Computed values

gas-phase dissociation GeHMeCl⁺ → GeHMe⁺ + Cl
functional: ωB97M-V//ωB97X-D3(BJ)
remark: not checked against measurements
dissociation energy D_0: 4.04 eV

the gas-phase dissociation SiCl3⁺ → SiCl2⁺ + Cl
functional: ωB97M-V//ωB97X-D3(BJ)
remark: not checked against measurements
dissociation energy D_0: 4.58 eV

F atom loss from the rearranged gas-phase TeO₂F⁺ ion to give TeO₂⁺
functional: ωB97M-V//ωB97X-D3(BJ)
remark: not checked against measurements
dissociation energy D_0: 3.38 eV

gas-phase dissociation SiMe2Br2⁺ → SiMeBr2⁺ + CH3
functional: ωB97M-V//ωB97X-D3(BJ)
remark: not checked against measurements
dissociation energy D_0: 1.30 eV